First-principles data

We ran DFT (PBEsol) on Lu2Si2O7 (C2/m) (-1% biaxial strain in the (010) plane) and found that its maximum first-shell bond length around silicon is 1.641 Å and its perpendicular strain ε⊥ along the (010) normal is 1.100 %.
We ran DFT (PBE) on TiSi (Cmmm) (uniaxially strained by +0.5% along [001]) and found that its maximum first-shell bond length around silicon is 2.842 Å and its average lateral strain is -0.214 %.
We ran DFT (PBEsol) on SnSiO4 (Cmmm) ((001) biaxial strain, ε = +3%) and found that its maximum first-shell bond length around silicon is 1.856 Å and its perpendicular strain ε⊥ along the (001) normal is -1.799 %.
We ran DFT (PBE) on TiSiO4 (Cmmm) and found that its maximum first-shell bond length around silicon is 1.827 Å.
When TaV2NbSi4 (Pmmm) (at 12 GPa) is calculated with DFT (PBEsol), the maximum first-shell bond length around silicon is 2.842 Å and the volume strain εV is -5.853 %.
We ran DFT (PBE) on SnSi3C2Ge2 (Cm) (uniaxially strained by -1% along [100]) and found that its maximum first-shell bond length around silicon is 2.080 Å and its average lateral strain is 0.177 %.
When ZrTiSi2 (Pmc21) is calculated with DFT (PBEsol), the maximum first-shell bond length around silicon is 2.855 Å.
We ran DFT (PBEsol) on PbSiGe2 (Pmm2) (uniaxially strained by +1.6% along [100]) and found that its maximum first-shell bond length around silicon is 2.638 Å and its average lateral strain is -0.408 %.